{"compound": "BaSrMg₂Zn₄Ge₄", "space_group": "C2/m", "method": "GGA-PBEsol", "E_form [eV atom⁻¹]": -0.36}
{"compound": "Cs2MoCl5", "space_group": "P4/mmm", "method": "GGA-PBEsol", "remark": "not the ground state", "E_form [eV atom⁻¹]": -1.51}
{"compound": "Ti₃Ge", "space_group": "Cmcm", "method": "HSE", "E_form [eV atom⁻¹]": -0.47}
{"compound": "Pd₂NiSn", "space_group": "Fm3̄m", "method": "DFT-LDA", "E_form [eV atom⁻¹]": -0.30}
{"compound": "NaPtPS₂O₂", "space_group": "Ima2", "method": "WC", "E_form [eV atom⁻¹]": -1.09}
{"compound": "Y₃Sc₃CuSi₂", "space_group": "P6̄2m", "method": "r²SCAN", "E_form [eV atom⁻¹]": -0.52}
{"compound": "KLiO₂", "space_group": "P6₃/mmc", "method": "r²SCAN", "E_form [eV atom⁻¹]": -1.31}
{"compound": "NiCuSn₄", "space_group": "P4/mmm", "method": "HSE", "E_form [eV atom⁻¹]": -0.05}
{"compound": "Sr₂Ni₂In₅Sn", "space_group": "C2", "method": "r2SCAN+rVV10", "E_form [eV atom⁻¹]": -0.42}
{"compound": "Sc3AsS2", "space_group": "Immm", "method": "RPA@r2SCAN", "E_form [eV atom⁻¹]": -1.91}
{"compound": "AgHg2GaSe4", "space_group": "I-42m", "method": "LAK", "remark": "doubtful: it includes the strain energy of another functional's geometry", "E_form [eV atom⁻¹]": -0.31}
{"compound": "HfAuPtZn", "space_group": "F-43m", "method": "GGA-PBEsol", "E_form [eV atom⁻¹]": -0.64}
{"compound": "LaCuAs", "space_group": "P-6m2", "method": "vdW-DF-C09", "E_form [eV atom⁻¹]": -0.90}
{"compound": "LuScB₂O₆", "space_group": "R3̄", "method": "GGA-PBEsol", "E_form [eV atom⁻¹]": -3.10}
{"compound": "Cd₃HgSe₄", "space_group": "I4̄2m", "method": "DFT-LDA", "E_form [eV atom⁻¹]": -0.45}
{"compound": "SnPbMg₂SeTe₃", "space_group": "Pm", "method": "BEEF-vdW", "E_form [eV atom⁻¹]": -0.64}
{"compound": "ZnPbAsSb", "space_group": "Cc", "method": "HSE", "E_form [eV atom⁻¹]": -0.06}
{"compound": "Mg₂CoZn₂Hg", "space_group": "C2/m", "method": "HSE", "E_form [eV atom⁻¹]": 0.06}
{"compound": "HfGe3Zr4N2", "space_group": "Fmmm", "method": "r²SCAN", "E_form [eV atom⁻¹]": -0.38}
{"compound": "MoNb₃C₂N₂", "space_group": "P3m1", "method": "vdW-DF-cx", "remark": "doubtful: it includes the strain energy of another functional's geometry", "E_form [eV atom⁻¹]": -0.89}
{"compound": "Ti₅SnIn₂O₂", "space_group": "I4/mmm", "method": "HSE", "E_form [eV atom⁻¹]": -0.97}
{"compound": "Cu₂In₂SSe₃", "space_group": "C2", "method": "MS1", "E_form [eV atom⁻¹]": -0.42}
{"compound": "ZrVN", "space_group": "P3m1", "method": "r²SCAN", "E_form [eV atom⁻¹]": -1.05}
{"compound": "Cs₃AsS₃", "space_group": "R3m", "method": "GGA-PBEsol", "E_form [eV atom⁻¹]": -0.95}
{"compound": "Mo₆Sn₂O", "space_group": "Fm3̄m", "method": "GGA-PBEsol", "E_form [eV atom⁻¹]": -0.08}
{"compound": "MgZrNi4", "space_group": "F-43m", "method": "r²SCAN", "E_form [eV atom⁻¹]": -0.38}
{"compound": "Ta₂AsP", "space_group": "Pmc2₁", "method": "GGA-PBEsol", "E_form [eV atom⁻¹]": -0.70}
{"compound": "Ba₂SrWO₆", "space_group": "R3̄", "method": "DFT-LDA", "E_form [eV atom⁻¹]": -3.10}
{"compound": "KCuH₂", "space_group": "I4̄2d", "method": "MS1", "E_form [eV atom⁻¹]": -0.10}
{"compound": "LaInAlSn", "space_group": "Pmmm", "method": "r2SCAN+SOC", "E_form [eV atom⁻¹]": -0.47}
{"compound": "Ti₈Mo₂CoNi", "space_group": "I4/mmm", "method": "GGA-PBEsol", "E_form [eV atom⁻¹]": -0.16}
{"compound": "CsKBrI", "space_group": "R3m", "method": "PBEsol+D3", "E_form [eV atom⁻¹]": -2.16}